Computed values

When the Cu_i–Zr_Hf center in monoclinic hafnium(IV) oxide [P21/c, monoclinic] (charge 0, spin 1/2, about C1 symmetry, nucleus: Hf with 7 O at 2.07 to 2.27 Å and 1 Cu at 2.72 Å, 3.39 Å from the atom with the most spin) is calculated with PBEsol on HSE06 geometries (remark: hardly checked against measurements for such a metal; this charge is never the stable one; the isotropic part lacks core polarization), the isotropic hyperfine coupling constant of ¹⁷⁷Hf is -5.01 MHz and the ¹⁷⁷Hf anisotropic hyperfine parameter b (A∥ = a + 2b) is 2.54 MHz.